| compound | system | functional | remark | PE vs. resting slab + distant projectile [eV] |
|---|---|---|---|---|
| clean W(100) surface | one impact of a neutral 15 eV He atom, incident along the normal, on a line that passes 1.18 Å from W at the top and 1.37 Å from W 1.5 Å below the top, slab at 0 K, at the moment of the greatest force on the projectile | r²SCAN+rVV10 on r²SCAN geometries | not checked against measurements; one trajectory, not a mean | 10.93 |
| initially clean buckled-dimer Si(100)-p(2×2) with 13.5 F atoms added per nm² | one impact of a neutral 50 eV Ar atom, incident at 75° from the normal, on a line that passes 1.42 Å from F 0.9 Å above the top and 1.69 Å from F 0.3 Å above the top, slab at 0 K, at the moment of the greatest force on the projectile | r²SCAN | not checked against measurements; one trajectory, not a mean | 4.16 |
| clean Pt(111) surface | one impact of a neutral 4 eV Xe atom, incident at 45° from the normal, on a line that passes 1.72 Å from Pt at the top and 1.99 Å from Pt at the top, slab at 0 K, at the moment of the greatest force on the projectile | r²SCAN | not checked against measurements; one trajectory, not a mean | 1.41 |
| chlorinated monoclinic HfO2(-111), with 2.3 terminal Cl and 6.9 bridging Cl per nm² | one impact of a neutral 25 eV Ar atom, incident along the normal, on a line that passes 0.48 Å from Cl 1.1 Å above the top and 1.72 Å from Hf 0.6 Å below the top, slab at 0 K, at the moment of the greatest force on the projectile | RPBE on r²SCAN geometries | not checked against measurements; one trajectory, not a mean | 11.93 |
| clean Mo(110) surface | one impact of a neutral 25 eV F atom, incident along the normal, on a line that passes 0.87 Å from Mo at the top and 0.84 Å from Mo 2.1 Å below the top, slab at 0 K, at the moment of the greatest force on the projectile | r²SCAN+rVV10 on r²SCAN geometries | not checked against measurements; one trajectory, not a mean | 10.69 |
| graphite(0001) | one impact of a neutral 56 eV Ar atom, incident along the normal, on a line that passes 0.70 Å from C at the top and 0.72 Å from C at the top, slab at 0 K, at the moment of the greatest force on the projectile | r²SCAN | not checked against measurements; one trajectory, not a mean | 24.68 |
| clean Cu(111) surface | one impact of a neutral 25 eV Ar atom, incident along the normal, on a line that passes 0.71 Å from Cu at the top and 1.90 Å from Cu at the top, slab at 0 K, at the moment of the greatest force on the projectile | RPBE on r²SCAN geometries | not checked against measurements; one trajectory, not a mean | 14.94 |
| rearranged form of amorphous Si3N4 with NH2 and NH | one impact of a neutral 35 eV Ar atom, incident along the normal, aimed at a point 0.1 Å from the middle of the widest gap between the top atoms, on a line that passes 1.87 Å from H 2.1 Å below the top and 0.54 Å from N 3.1 Å below the top, slab at 0 K, at the moment of the greatest force on the projectile | r²SCAN+rVV10 on r²SCAN geometries | not checked against measurements; one trajectory, not a mean; a learned potential made the glass | 12.05 |